compound  symmetry  case  theory  remark  result  experimental value
HfSeTe  P-3m1, no. 164  sheet, 3 layers thick  LDA  doubtful  electron work function 5.04 eV  -
ordered Sr0.25Ca1.75NH  R3m, no. 160  -  r²SCAN  -  volume per atom 16.5 Å^3/atom  -
IrNi5Zn4  P4/mmm  -  PET-OMat-S (machine-learned potential)  without LO-TO splitting  ω_max(Γ) 251 1/cm  -
Ag4BiSb  F-43m, no. 216  neutral N in an interstitial position, 24-atom supercell  TM  -  electronic density of states near the Fermi level (within about 0.4 eV) 0.352 states/eV per atom  -
RuIr (11-20) surface  P-6m2, no. 187  6.8 Å thin film  PBEsol  -  electron work function 4.73 eV  -
Y2ZrCo2  Immm  (100) surface, 3.8 Å film  r²SCAN  -  mean nearest-neighbour (NN) spacing 2.521 Å; distance between the top and bottom atomic planes of the slab 2.792 Å; minimum nearest-neighbour distance 2.282 Å  -
ordered Sc0.2In0.6Ga0.2N  R3m, no. 160  Al-for-In substitution (site 1 of 3), 1 out of 9  HSE06  -  calculated largest energy gap near the Fermi level 1.645 eV; calculated energy separation between the highest filled and lowest empty states 1.645 eV  -
YNbN2  Pnma  (010) surface, 4.9 Å film  vdW-DF3-opt1  doubtful: it includes the strain energy of another functional's geometry  surface energy σ 2.33 J m⁻²  -
HfTa2C2  Immm, no. 71  -  PBEsol  -  calculated band-gap energy 0.00 eV  -
WSnS4  P-3m1, no. 164  P-for-S substitution (site 3 of 4), 1 out of 24  HSE06+D3(BJ)  doubtful  total magnetization of the cell 0.500 Bohr magnetons; maximum local spin moment 0.149 Bohr magnetons  -
FeInGaO4  Imma, no. 74  -  r2SCAN+rVV10  -  electronic density of states near the Fermi level (within about 0.4 eV) 0.119 states/eV per atom; spin polarization ratio near the Fermi energy -87.69 %; maximum local spin moment 3.589 Bohr magnetons  -
ordered MgSn0.5Si0.5N2  P21, no. 4  -  r²SCAN  -  calculated largest energy gap near the Fermi level 2.787 eV; calculated energy separation between the highest filled and lowest empty states 2.787 eV  -
SrLa4Se5 (110) surface  I4/mmm, no. 139  6.0 Å thin film  HSE06  -  electron work function 2.40 eV  -
TiMoReS6  -  neutral Mo-on-S antisite defect (next to 1 Re and 2 Ti) in a sheet, 27-atom supercell  TASK  doubtful  electron work function 4.65 eV  -
Co2PdNi  P-6m2, no. 187  -  r²SCAN  -  a 2.588 Å; lattice parameter c 16.46 Å; ρ_calc 9.841 g cm⁻³; mean nearest-neighbour (NN) spacing 2.478 Å; minimum nearest-neighbour distance 2.439 Å  -
V2AgO6 (100) surface  P-1, no. 2  10.4 Å thin film  PBEsol+U  doubtful: it includes the strain energy of another functional's geometry  surface energy σ 0.42 J m⁻²  -
Ni2Si (dinickel silicide)  Pmmn, no. 59  (010) slab, 5.6 Å thin film  MGGAC  -  electron work function 5.06 eV  Ni2Si (Pnma): work function 4.94 eV
ordered Ba0.5Sr0.5LaCuS3  Amm2, no. 38  -  LDA  doubtful: it includes the strain energy of another functional's geometry  ΔH_f -1.82 eV per atom  -
plattnerite (lead(IV) oxide)  -  -  vdW-DF3-opt2  -  calculated energy separation between the highest filled and lowest empty states 0.000 eV  -
CaZn3Ga  Fmm2, no. 42  -  BEEF-vdW  -  electronic density of states near the Fermi level (within about 0.4 eV) 0.418 states/eV per atom  -
HfTi2C2N (11-20) surface  P3m1, no. 156  9.3 Å thin film  HSE06  -  electronic density of states near the Fermi level (within about 0.2 eV) 0.246 states/eV per atom  -
SrNi2V2O8  R-3, no. 148  neutral vanadium vacancy, vs. pure elements, 52 atoms/cell  r²SCAN  -  defect formation energy 11.92 eV  -
BaLa8Ir4  C2/m  (110) surface, 12.3 Å film  PBEsol  -  mean nearest-neighbour (NN) spacing 2.799 Å; distance between the top and bottom atomic planes of the slab 11.37 Å; minimum nearest-neighbour distance 2.606 Å  -
Zn2AlNO2  Cmc21  -  r²SCAN  -  electron band mass 0.27 mₑ  -
Ta8Ag  C2/m  -  PET-OMat-S (machine-learned potential)  -  volume per atom 18.2 Å^3/atom  -
PdSe (palladium monoselenide)  P42/mmc, no. 131  -  LDA  -  electronic density of states near the Fermi level (within about 0.2 eV) 0.381 states/eV per atom; avg. Fermi velocity v_F 2.398 10⁵ m/s  -
Cd6ZnSTe6  P1, no. 1  Ga-for-Cd substitution (site 3 of 6), 1 out of 12  HSE06  doubtful: it includes the strain energy of another functional's geometry  substitution energy 1.29 eV  -
Y2CoNi3Si2Ge2  I212121  -  r²SCAN  -  electronic density of states near the Fermi level (within about 0.4 eV) 0.428 states/eV per atom; spin polarization ratio near the Fermi energy 2.53 %; maximum local spin moment 1.073 Bohr magnetons; excess enthalpy over a mechanical mixture of P-4m2 Y2CoNi3Ge4 and P-4m2 Y2CoNi3Si4 4.650 meV atom⁻¹  -
ordered AlP0.875As0.125  Pm, no. 6  neutral H in an interstitial position, vs. pure elements, 32 atoms/cell  r²SCAN  doubtful  defect formation energy 2.14 eV  -
RbBrF6 (rubidium hexafluorobromate(V))  R-3m, no. 166  (11-20) slab, 7.8 Å thin film  r²SCAN  -  VBM depth below vacuum 8.57 eV  -
VW  Cmmm  (100) surface, 7.7 Å film  r2SCAN+D3(BJ)-ATM  doubtful  electron work function 3.64 eV  -
Cu8Ge  I4/mmm  (110) surface, 10.7 Å film  LDA  -  electronic density of states near the Fermi level (within about 0.2 eV) 0.322 states/eV per atom  -